Calculated properties

| Formula | Case | Functional | Remark | Result |
|---|---|---|---|---|
| initially clean, siloxane-capped alpha-quartz SiO2(0001) after adsorption of 1.4 × 10¹⁴ HCl molecules/cm² | lateral cell area of 1.44 nm² | r²SCAN+rVV10 | a rebuilt layer, which a real surface needn't reach; from a provisional projection | mean H-O ICOHP (added H bonded to 1 O) -9.62 eV; mean H-O bond order ICOBI (added H bonded to 1 O) 0.72 |
| amorphous ternary oxide containing indium and gallium in a mole ratio of 1 to 2 | O atom (of a hydroxyl; neighbours Ga at 1.89 Å (which has 5 O), In at 2.22 Å (6 O); H at 0.995 Å; 0.99 Å from the defect) at interstitial H (charge +1; as a hydroxyl; nearest metals Ga at 2.4 Å, Ga at 2.5 Å, In at 2.6 Å, In at 2.9 Å and In at 3.1 Å) | HSE06 on r²SCAN geometries | such values missed their lab check; a learned potential made the glass; the sign means little, as η is near 1 | quadrupole coupling C_Q of ¹⁷O 4.86 MHz; field-gradient asymmetry η 0.85 |
| La on the Hf sublattice paired with a missing O atom at the 180° ferroelectric domain wall on (100) in polar orthorhombic (Pca2₁) HfO2 | unreversed tetragonal mode, in-register polar layers, q = +1, pair at nonpolar parent positions (0, 0, 0) and (0.25, -0.25, -0.25), O site (CN = 3), ADW = 51 Å² per pair | r²SCAN on r²SCAN+rVV10 geometries | not checked against measurements; the wall slides freely from some places; the fixed cell favours places midway through a step; the wall is held partway through a step, so it depends on the defects' spacing; uncorrected for its images' field, which can attract the wall | binding energy to the wall (positive if they attract) 0.119 eV |
| phosphosilicate glass with one P to eight Si (modelled as Si32P4O74) | reaction P=O + NH3 → P(NH2)-OH of one molecule with one P=O bond, at one 1.46 Å bond picked as typical, with the attacked P bonded to O at 1.46, O at 1.55, O at 1.57 and O at 1.57 Å, and the double bond's O to 1 P | r²SCAN on r²SCAN+rVV10 geometries | barely checked against measurements; the glass is a bond-switching model; probably about 0.2 eV too low, to judge by coupled cluster on molecules | transition-state energy (relative to the free gas and the empty glass) 1.69 eV |